We ran r²SCAN+D3(BJ) on Mg2ZnO3 (Immm) and found that its frequency of the lowest Γ-point optical mode (negative values denote imaginary frequencies) is 167.6 cm-1, its mean electronic dielectric constant ε$_{∞}$ is 3.491 and its orientationally averaged refractive index in the long-wavelength limit is 1.868.

We ran DFT-HSE06 on ZnPd$_{2}$Mo (#139) and found that its average volume per atom is 14.6 Å3/atom.

When AuRh$_{3}$La$_{2}$ (#166) is calculated with revTPSS, the calculated energy band gap is 0.00 eV.

We ran DFT (LDA) on SnTi$_{2}$HfC$_{4}$ (#156) (remark: doubtful: it includes the strain energy of another functional's geometry) and found that its heat of formation is 0.06 eV/atom.

We ran DFT-HSE06 on Cd$_{6}$SeS$_{3}$Te$_{2}$ (#5) ([100], [010] shear strain component = +3.6%) and found that its calculated energy band gap is 1.37 eV.

When ordered ZnSe$_{0.125}$Te$_{0.875}$ (#156) ((10-10) biaxial strain, ε = -3%) is calculated with DFT-HSE06, the lattice parameter c is 27.41 angstrom, the crystallographic density D$_{x}$ is 5.694 g/cc, the average nearest-neighbor distance ⟨d$_{NN}$⟩ is 2.587 angstrom, the minimum distance from Zn to its nearest neighbors is 2.439 angstrom, the first-shell Zn bond distance (max.) is 2.640 angstrom and the lattice strain Δd/d$_{0}$ of the (10-10) planes is 2.382 %.

We ran DFT-HSE06 on WMnAl (I4mm) and found that its second-order elastic constant C$_{13}$ is 158.2 GPa, its second-order elastic constant C$_{33}$ is 328.2 GPa, its second-order elastic constant C$_{44}$ is 119.5 GPa, its Poisson's ratio from the Hill-averaged bulk and shear moduli is 0.262, its polycrystalline longitudinal sound velocity is 5.992 km s⁻¹ and its v$_{t}$ (polycrystal) is 3.401 km s⁻¹.

When Ta$_{2}$Sc (#227) is calculated with DFT (LDA), the density of states N(E) averaged over approximately E$_{F}$ ± 0.2 eV is 2.079 states/eV per atom.

We ran DFT-PBEsol on RuPSe (#14) and found that its average volume per atom is 16.0 Å3/atom.

When CSi$_{11}$ (#156) is calculated with DFT-r2SCAN, the density of states N(E) averaged over approximately E$_{F}$ ± 0.4 eV is 0.060 states/eV per atom.

We ran r²SCAN+D3(BJ) on RbKSiF$_{2}$Cl$_{4}$ (#8) (remark: doubtful: it includes the strain energy of another functional's geometry) and found that its mixing enthalpy with respect to C2/m Rb$_{2}$SiF$_{2}$Cl$_{4}$ and C2/m K$_{2}$SiF$_{2}$Cl$_{4}$ is 3.511 meV per atom.

When the sodium ruthenium fluoride NaRuF6 (P312, #149) is calculated with DFT-r2SCAN, the average volume per atom is 14.3 Å3/atom.